Simulation summary

According to DFT (r2SCAN), YMg6Hf [Cmmm, No. 65] has a hyperbolic window width of 0.00 eV and a ⟨ε2^inter⟩ (800–2500 nm) of 33. At the r²SCAN+U level, AgCo2GaF8 [C2/m, No. 12] shows a conduction-band effective mass along b of 0.48 m₀, an electron effective mass at 3° from c* of 0.50 m₀ and an electron effective mass in a direction tilted 3 degrees from the a axis of 0.53 m₀. At the DFT (r2SCAN) level, Sc2Cu3 [Cmce, No. 64] shows a hyperbolic window width of 0.00 eV and a ⟨ε2^inter⟩ (800–2500 nm) of 49. According to r²SCAN+rVV10, C10H4Ba2O9 [C2/c, No. 15] has an O 2p orbital occupancy per atom of 4.8 and a mean energy of the filled oxygen 2p states measured from the valence band edge of -3.07 eV.